Computed values

alpha-quartz silicon dioxide (No. 154), interstitial S atom, minimum-energy geometry along the jump path by DFT-HSE06 (remark: a rival form or path lies close; not checked against measurements) → lowest eigenvalue of the elastic dipole tensor in charge state -2, with the Fermi level at the VBM (positive for lattice expansion) 2.5 eV, middle principal elastic dipole moment at charge -2, Fermi level at VBM (sign convention: positive expands the crystal) 7.0 eV, elastic dipole tensor, max. principal value (q = -2, E<sub>F</sub> at VBM, > 0 for expansion) 10.1 eV
rutile SnO2 (P42/mnm), Ag on Sn's site, in its lowest form at each charge by DFT-HSE06 (remark: not checked against measurements) → lowest eigenvalue of the elastic dipole tensor in charge state +1, with the Fermi level at the VBM (positive for lattice expansion) -7.5 eV, middle principal elastic dipole moment at charge +1, Fermi level at VBM (sign convention: positive expands the crystal) -3.5 eV, elastic dipole tensor, max. principal value (q = +1, E<sub>F</sub> at VBM, > 0 for expansion) -2.3 eV